Computed values

With HLE17, we obtain for PCl3 in P63 (remark: doubtful) an electron effective mass of 3.30 electron masses.